Computed values

According to PET-OMat-S (machine-learned potential), FeCoB (Ima2) has a formation energy of -0.29 eV per atom.